{"formula": "W-site Ti in amorphous Ta40W35Si25", "case": "mean over sites", "xc": "DFT-r2SCAN", "remark": "not checked against measurements; a learned potential made the glass; only 1 site gave a value; sites were chosen for an easy hop of the host's atom", "binding energy of the solute–V_W pair at neighbouring sites (positive = bound) [eV]": -0.14, "ΔE‡ for the hop into a neighboring W vacancy [eV]": 2.08, "activation energy of the vacancy hop relative to that of W itself (difference in barriers minus vacancy binding) [eV]": -0.55}
{"formula": "Sn on W's site in amorphous Ta40W35Si25", "case": "mean over sites", "xc": "RPBE on r2SCAN geometries", "remark": "not checked against measurements; a learned potential made the glass; only 1 site gave a value; sites were chosen for an easy hop of the host's atom", "binding energy of the solute–V_W pair at neighbouring sites (positive = bound) [eV]": 0.14, "ΔE‡ for the hop into a neighboring W vacancy [eV]": 0.90, "activation energy of the vacancy hop relative to that of W itself (difference in barriers minus vacancy binding) [eV]": -1.82}
{"formula": "amorphous W64B20N16 with one W atom replaced by V", "case": "mean over sites", "xc": "PBEsol on r2SCAN geometries", "remark": "not checked against measurements; a learned potential made the glass; sites were chosen for an easy hop of the host's atom", "binding energy of the solute–V_W pair at neighbouring sites (positive = bound) [eV]": -0.10, "ΔE‡ for the hop into a neighboring W vacancy [eV]": 0.69, "activation energy of the vacancy hop relative to that of W itself (difference in barriers minus vacancy binding) [eV]": 0.05}
{"formula": "W-site Y in amorphous W39Si23N38", "case": "mean over sites", "xc": "DFT-r2SCAN", "remark": "not checked against measurements; a learned potential made the glass; some hops don't start from their lowest state; some hops differ from the host atom's; only 2 sites gave a value; sites were chosen for an easy hop of the host's atom", "binding energy of the solute–V_W pair at neighbouring sites (positive = bound) [eV]": -0.16, "activation energy of the vacancy hop relative to that of W itself (difference in barriers minus vacancy binding) [eV]": -0.58}